{"formula": "Mo(NtBu)2(NMe2)2 adsorbed on amorphous SiO2 with 4.1 F per nm²", "case": "undissociated, 0.69 molecules/nm²", "xc": "r2SCAN+rVV10", "remark": "one small patch, and a learned potential made the glass; the surface is metastable, as it has a lower form", "minimum N-Si distance between adsorbate N and surface Si [angstrom]": 1.93, "largest change in d(Mo–N) from the free to the adsorbed molecule [angstrom]": 0.248, "largest change in d(C–N) from the free to the adsorbed molecule [angstrom]": 0.037}
{"formula": "CH3CHNCH3 adsorbed on Si-terminated IrSi(011) (axes b < a < c)", "xc": "rev-vdW-DF2", "nearest surface Si distance from adsorbate N [angstrom]": 1.90, "intramolecular C–C bond length of the adsorbed species [angstrom]": 1.48, "r_max(C–N), adsorbate-internal bonds [angstrom]": 1.47}
{"formula": "atomic N adsorbed on bare CoSi2(111), ending in a Si-Co-Si trilayer", "case": "coverage of 0.91 nm⁻²", "xc": "r2SCAN+rVV10", "remark": "a bond of the surface opens", "minimum N-Si distance between adsorbate N and surface Si [angstrom]": 1.79}
{"formula": "SiCl2N(CH3)2 adsorbed on Si-terminated C54-TiSi2(111)", "xc": "rev-vdW-DF2", "nearest surface Si distance from adsorbate N [angstrom]": 1.98, "nearest surface Ti distance from adsorbate Si [angstrom]": 2.55, "shortest Si_ads–Si_surf distance [angstrom]": 2.77, "r_max(C–N), adsorbate-internal bonds [angstrom]": 1.49, "adsorbate N–Si bond length [angstrom]": 1.92, "r_max(Si–Cl), adsorbate-internal bonds [angstrom]": 2.12}
{"formula": "NH2 adsorbate on a clean NiSi(010) substrate, space group Pnma (No. 62, standard setting), b shortest", "case": "undissociated, 0.89 molecules/nm²", "xc": "RPBE", "remark": "the thin slab distorts; the surface is metastable, as it has a lower form", "minimum N-Si distance between adsorbate N and surface Si [angstrom]": 1.74}
{"formula": "SiFN(CH3)2 on Si-terminated hexagonal MoSi2(10-11)", "xc": "rev-vdW-DF2", "nearest surface Si distance from adsorbate N [angstrom]": 1.95, "nearest surface Mo distance from adsorbate Si [angstrom]": 2.59, "shortest Si_ads–Si_surf distance [angstrom]": 2.62, "adsorbate C–N bond length [angstrom]": 1.49, "adsorbate N–Si bond length [angstrom]": 1.96, "adsorbate Si–F bond length [angstrom]": 1.64}
{"formula": "atomic N adsorbed on β-Si3N4(0001) with 6.0 NH2 and 6.0 NH per nm²", "case": "coverage 0.67 per nm²", "xc": "r2SCAN+rVV10", "remark": "at best metastable, as a reacted form is lower in r2SCAN+rVV10; a bond of the surface opens", "minimum N-Si distance between adsorbate N and surface Si [angstrom]": 1.74, "d(N_ads–N_surf), shortest [angstrom]": 1.34, "shortest donor-H-to-acceptor distance in N-H···N hydrogen bonds from the surface [angstrom]": 2.04}
{"formula": "pyridine adsorbed on bare Si(100), with buckled dimers (p(2×2))", "case": "undissociated, 0.85 molecules/nm²", "xc": "r2SCAN+rVV10", "minimum N-Si distance between adsorbate N and surface Si [angstrom]": 1.89, "largest change in d(C–N) from the free to the adsorbed molecule [angstrom]": 0.018, "largest change in carbon-carbon bond length on adsorption [angstrom]": -0.010}
{"formula": "CH3NH on the Si-terminated (111) surface of NiSi2", "xc": "rev-vdW-DF2", "nearest surface Si distance from adsorbate N [angstrom]": 1.72, "r_max(C–H), adsorbate-internal bonds [angstrom]": 1.11, "adsorbate C–N bond length [angstrom]": 1.46, "adsorbate N–H bond length [angstrom]": 1.02}
{"formula": "SiBr2N(CH3)2(ads) on Si-terminated WSi2(112), tetragonal phase", "xc": "rev-vdW-DF2", "nearest surface Si distance from adsorbate N [angstrom]": 1.94, "nearest surface W distance from adsorbate Si [angstrom]": 2.50, "shortest Si_ads–Si_surf distance [angstrom]": 2.64, "adsorbate C–N bond length [angstrom]": 1.49, "adsorbate N–Si bond length [angstrom]": 1.93, "r_max(Si–Br), adsorbate-internal bonds [angstrom]": 2.33}
{"formula": "SiHN(CH3)2/PtSi(011), Si-terminated, axes b < a < c", "xc": "rev-vdW-DF2", "nearest surface Si distance from adsorbate N [angstrom]": 1.93, "shortest Si_ads–Si_surf distance [angstrom]": 2.31, "nearest surface Pt distance from adsorbate Si [angstrom]": 2.38, "adsorbate C–N bond length [angstrom]": 1.49, "adsorbate N–Si bond length [angstrom]": 1.92, "adsorbate Si–H bond length [angstrom]": 1.50}
{"formula": "CH3NH on Co/Si-terminated CoSi(100)", "xc": "rev-vdW-DF2", "nearest surface Si distance from adsorbate N [angstrom]": 1.82, "nearest surface Co distance from adsorbate N [angstrom]": 2.06, "adsorbate C–H bond length [angstrom]": 1.10, "adsorbate C–N bond length [angstrom]": 1.48, "adsorbate N–H bond length [angstrom]": 1.02}
{"formula": "SiFN(CH3)2 on the Ru/Si-terminated CsCl-type RuSi(110) surface", "xc": "rev-vdW-DF2", "nearest surface Si distance from adsorbate N [angstrom]": 2.04, "nearest surface Ru distance from adsorbate Si [angstrom]": 2.37, "shortest Si_ads–Si_surf distance [angstrom]": 2.58, "adsorbate C–N bond length [angstrom]": 1.48, "adsorbate N–Si bond length [angstrom]": 1.86, "adsorbate Si–F bond length [angstrom]": 1.62}
{"formula": "CH3N on the Si-terminated (10-12) surface of TaSi2", "xc": "rev-vdW-DF2", "nearest surface Si distance from adsorbate N [angstrom]": 1.82, "nearest surface Ta distance from adsorbate N [angstrom]": 2.17, "adsorbate C–H bond length [angstrom]": 1.10, "adsorbate C–N bond length [angstrom]": 1.49}